PBEsol gives the (014) face of monoclinic Ti₄Ge₃Si (P2₁/m) an E_surf of 1.4 J/m². the study of a defect in DD-RSH-CAM (with r²SCAN+rVV10's lattice and size correction) gives interstitial Cd in K2SnP2 (Ibam) a donor level below the CBM (DD-RSH-CAM) of 0.81 eV and a DD-RSH-CAM energy separation between the deepest defect level and the nearer of the VBM and CBM of 1.23 eV. r²SCAN+U+rVV10 gives In2V2O7 (Fd-3m) a volumetric mass density of 6.22 g cm⁻³ and an energy relative to the most stable decomposition products of 64 meV per atom. HSE06 predicts that orthorhombic MoCa₂O₄ (Pbca) has a maximum on-site magnetic moment of 1.00 μ_B, a magnetization of 0.00 T and a magnetic energy difference ΔE = E_other − EFM (lowest-energy other order) of -73 meV per magnetic atom. r2SCAN predicts that ZrCuZn5 (Pnma) has a shear modulus of 43 GPa and a Young's modulus of 115 GPa. r2SCAN gives tetragonal CdSrSi₂P₄ (I-4) a K0 of 60 GPa. r²SCAN+D4 gives the (10-17) face of rhombohedral Th₂C (R-3m) an E_surf of 1.1 J/m². r²SCAN+U predicts that triclinic Mo₆Zn₇O₂₄ (P-1) has a theoretical minimum direct energy gap of 1.37 eV and a theoretical SOC-corrected band gap of 1.33 eV. r2SCAN gives the (20-1) face of monoclinic Sn₁₁HgBa₄O₁₆ (Pm) (remark: may be polar) an E_surf of 0.5 J/m². r2SCAN gives Y2NiIn8 (P4/mmm) a formation enthalpy of -0.4 eV per atom. r2SCAN gives orthorhombic Rh₂Ni (Immm) a shear modulus of 114 GPa and a Young's modulus of 295 GPa. r²SCAN+rVV10 gives the (110) surface of Ca3Ti2O7 (Cmc21) an E_surf of 1.3 J/m². r²SCAN, from the Fermi surface predicts that Fe2Co3 (I4/mmm) has an average plasma frequency of 6.80 eV. r²SCAN+rVV10 predicts that monoclinic nickel phosphorus triselenide (C2/m) has a shear modulus of 22 GPa and a Young's modulus of 55 GPa. r²SCAN+rVV10 gives NaMo3Te3 (P63/m) a formation enthalpy of -0.5 eV per atom. r²SCAN+rVV10 predicts that orthorhombic ZrY₂N (Immm) has a volumetric mass density of 5.31 g cm⁻³, an energy relative to the most stable decomposition products of 97 meV per atom, a cohesion energy of 5.82 eV per atom and an electronic density of states at the Fermi level N(EF) of 0.83 per eV per atom. r²SCAN+U predicts that Fe8(AsO4)(PO4)7 (P1) has a maximum on-site magnetic moment of 3.86 μ_B, a magnetization of 0.00 T and a magnetic energy difference ΔE = E_other − EFM (lowest-energy other order) of -16 meV per magnetic atom. r²SCAN+U gives monoclinic potassium trifluorochromate(II) a volumetric mass density of 3.38 g cm⁻³ and an energy relative to the most stable decomposition products of 43 meV per atom. r2SCAN predicts that orthorhombic Ni₂Co (Immm) has an elongation of the Wulff polyhedron of 1.02, a flatness of the equilibrium crystal habit of 1, an average surface energy γ_avg of the Wulff particle of 2.395 J/m², a formation energy of a 5 nm nanoparticle of 0.192 eV per atom and a sphericity Ψ of the equilibrium particle shape of 0.93. HSE06, as a correction to r²SCAN+rVV10 gives the (010) face of beta-gallium sesquioxide (C2/m) an ionization potential from the HSE06 hybrid functional of 8.29 eV and an EA (HSE06) of 4.04 eV. Experiment gives Ga2O3 (C2/m) an electron affinity of 4 eV (approximate). r2SCAN predicts that Ta2Nb2Ru (R-3m) (no spin) has a formation enthalpy of -0.2 eV per atom. r2SCAN predicts that Y8GaAl7O24 (P-1) has a shear modulus of 120 GPa and a Young's modulus of 303 GPa. r2SCAN gives PrFeSi2 (Cmcm) a formation enthalpy of -0.6 eV per atom. r2SCAN predicts that Si as a dilute alloying solute in orthorhombic Nb₃N (Pnma) has an enthalpy of solution of Si substituting for N of 1.72 eV, a N-site substitutional solution enthalpy of Si at solute saturation of 3.69 eV and a change in supercell volume on replacing one nitrogen atom with silicon of 11.6 Å³.